Q: What does r2SCAN give for a Zn atom (bonded to 4 O; 2.48 Å from the defect) at interstitial H (charge -1; as a hydroxyl; nearest metals Zn at 2.5 Å, Ga at 2.6 Å, Ga at 2.6 Å, Zn at 2.7 Å and In at 3.0 Å) in am-InGaZnO4 (remark: not checked against measurements; a learned potential made the glass; it may ionize in a larger cell; metals trap two of the electrons, and in HSE06 such forms are almost never as stable as charge +1; includes a lasting rearrangement of the glass; without the cell's charged background, about 0.2 eV higher per unit of positive charge; with the core hole its sign may differ)?
A: The Zn 1s XPS binding energy shift (initial-state approximation) referenced to the mean of all Zn sites in the defect-free film is -0.08 eV and the initial-state Zn 1s core-level shift (CLS) from the same atom's binding energy in the pristine structure is 0.23 eV.